{"compound": "Al2Ba2NaH11", "space_group": "No. 139", "method": "HSE06 hybrid DFT", "calculated energy gap [eV]": 3.51}
{"compound": "ZrAlN2", "space_group": "No. 166", "method": "r2SCAN meta-GGA", "formation enthalpy [eV atom⁻¹]": -1.45}
{"compound": "Ba8As5H", "space_group": "I-4", "method": "r2SCAN, harmonic", "minimum optical phonon frequency at q = 0 (r2SCAN, imaginary given as negative) [cm^-1]": -40, "highest q = 0 phonon frequency from the analytic part of the r2SCAN dynamical matrix [cm^-1]": 321, "lowest cell-doubling phonon frequency (r2SCAN, negative if imaginary) [cm^-1]": -37, "r2SCAN most negative phonon frequency (0 if no imaginary modes) [cm^-1]": -40, "highest phonon frequency calculated with r2SCAN [cm^-1]": 368}
{"compound": "Fe5ZrSi3(101) surface", "space_group": "No. 11", "method": "r2SCAN meta-GGA", "surface energy γ [J/m^2]": 2.21}